{"formula": "H12Si108 model of a-Si:H with 10% H", "case": "reaction Si-H + HBr → Si-Br + H2 of one molecule with one Si-H bond, at a 1.5 Å bond chosen as representative, where the Si under attack has one H neighbor at 1.50 Å and three Si at 2.38, 2.39 and 2.41 Å, and the leaving H is bound to 1 Si", "xc": "transition-state theory on r2SCAN+rVV10", "remark": "not checked against measurements; a learned potential made the glass; some cells of the glass have a lower form; may be several orders of magnitude too high; no tunnelling or back reaction", "log10 of the reaction rate per bond in s⁻¹ at 25 °C, in equilibrium with the gas at 1 bar": -17.5}
{"formula": "amorphous La2Si2O7", "case": "reaction Si-O + HCl → Si-Cl + H-O of one molecule with one Si-O bond, at one 1.69 Å bond picked as typical, with the attacked Si bonded to 4 O, and the leaving O to 2 Si and 1 La at angles of 90° and 135° to the bond", "xc": "transition-state theory on r2SCAN+rVV10", "remark": "not checked against measurements; a learned potential made the glass; other bonds change too; the search is unsure in glasses with a metal; the highest of 3 saddles; leaves out any barrier to the bond's final parting; includes a lasting rearrangement of the glass; no tunnelling or back reaction", "log10 of the reaction rate per bond in s⁻¹ at 400 °C, in equilibrium with the gas at 1 bar": -19.5, "log10 of the reaction rate per bond in s⁻¹ at 900 °C, in equilibrium with the gas at 1 bar": -8.8}
{"formula": "amorphous phase of HfSiO4", "case": "reaction Si-O + NH3 → Si-NH2 + H-O of one molecule with one Si-O bond, single typical site: bond length 1.62 Å, Si under attack with 4 O neighbors, departing O with 2 Si neighbors and a bond angle of 138°", "xc": "transition-state theory on r2SCAN+rVV10", "remark": "not checked against measurements; a learned potential made the glass; other bonds change too; may be several orders of magnitude too high; the search is unsure in glasses with a metal; no tunnelling or back reaction", "log10 of the reaction rate per bond in s⁻¹ at 25 °C, in equilibrium with the gas at 1 bar": -32.1}
{"formula": "amorphous Nb2O5", "case": "reaction Nb-O + H2S → Nb-SH + H-O of one molecule with one Nb-O bond, at one 2.01 Å bond picked as typical, with the attacked Nb bonded to 5 O, and the leaving O to 2 Nb at an angle of 141° to the bond", "xc": "transition-state theory on r2SCAN+rVV10", "remark": "not checked against measurements; a learned potential made the glass; other bonds change too; may be several orders of magnitude too high; the search is unsure in glasses with a metal; the attacked bond doesn't fully break; no tunnelling or back reaction", "log10 of the reaction rate per bond in s⁻¹ at 25 °C, in equilibrium with the gas at 1 bar": -12.2}
{"formula": "amorphous phase of ZnSnO3", "case": "reaction Zn-O + NH3 → Zn-NH2 + H-O of one molecule with one Zn-O bond, attack on Zn in one ZnO6 unit, breaking a representative 2.1 Å bond to O with 3 Zn and 1 Sn neighbors at 89°, 107° and 148° to that bond", "xc": "transition-state theory on r2SCAN+rVV10", "remark": "not checked against measurements; a learned potential made the glass; other bonds change too; may be several orders of magnitude too high; the search is unsure in glasses with a metal; the energy may include a settling of the glass; no tunnelling or back reaction", "log10 of the reaction rate per bond in s⁻¹ at 25 °C, in equilibrium with the gas at 1 bar": -23.4}
{"formula": "silicon-rich hydrogenated amorphous silicon nitride (SiN:H) with 13% H (modelled as Si52N56H16)", "case": "reaction Si-Si + NH3 → Si-NH2 + H-Si of one molecule with one Si-Si bond, at one 2.34 Å bond picked as typical, with the attacked Si bonded to 3 N and 1 Si, and the leaving Si to 2 N and 2 Si at angles of 98°, 118° and 121° to the bond", "xc": "transition-state theory on r2SCAN+rVV10", "remark": "not checked against measurements; the glass is a bond-switching model; other bonds change too; leaves out any barrier to the bond's final parting; no tunnelling or back reaction", "log10 of the reaction rate per bond in s⁻¹ at 400 °C, in equilibrium with the gas at 1 bar": -12.8, "log10 of the reaction rate per bond in s⁻¹ at 900 °C, in equilibrium with the gas at 1 bar": -5.2}
{"formula": "amorphous phase of LaAlO3", "case": "reaction Al-O + H2O → Al-OH + H-O of one molecule with one Al-O bond, attack on Al in one AlO4 unit, breaking a representative 1.75 Å bond to O with 2 Al and 2 La neighbors at 85°, 121° and 126° to that bond", "xc": "transition-state theory on r2SCAN+rVV10", "remark": "not checked against measurements; a learned potential made the glass; other bonds change too; may be several orders of magnitude too high; the search is unsure in glasses with a metal; no tunnelling or back reaction", "log10 of the reaction rate per bond in s⁻¹ at 25 °C, in equilibrium with the gas at 1 bar": -15.0}
{"formula": "amorphous phase of Na2Si2O5", "case": "reaction Si-O + HF → Si-F + H-O of one molecule with one Si-O bond, single typical site: bond length 1.64 Å, Si under attack with 4 O neighbors, departing O with 2 Si neighbors and a bond angle of 130°", "xc": "transition-state theory on r2SCAN+rVV10", "remark": "not checked against measurements; a learned potential made the glass; other bonds change too; may be several orders of magnitude too high; the search is unsure in glasses with a metal; the highest of 2 saddles; no tunnelling or back reaction", "log10 of the reaction rate per bond in s⁻¹ at 25 °C, in equilibrium with the gas at 1 bar": -18.6}